First-principles data

According to r2SCAN, tetragonal Tc₂Ra₃O₇ (I4/mmm) has a total magnetic moment per atom of 0.00 μ_B/atom.
At the r2SCAN level, tetragonal Al₂CuRu (P4/mmm) shows a Drude plasma frequency of 6.02 eV, a √⟨v_F²⟩ of 7.24 ×10⁵ m/s, a bulk resistivity × electron mean free path of 10.1 ×10⁻¹⁶ Ω m², a smallest principal plasma frequency of 5.35 eV, a maximum Drude plasma frequency of 6.33 eV and a resistivity scaling figure of merit ρλ for the best axis of 9.16 ×10⁻¹⁶ Ω m².
According to HSE06, monoclinic ordered CdSiAs₀.₅P₁.₅ (C2) has a calculated direct band gap of 1.91 eV and a calculated band gap with SOC of 1.90 eV.
At the r2SCAN level, monoclinic In₂Ag₃Hf₂ (C2/m) shows an Ag–Ag nearest-neighbor distance of 2.82 Å, a nearest-neighbour Ag–In distance of 2.84 Å and a nearest-neighbour Hf–Ag distance of 2.98 Å.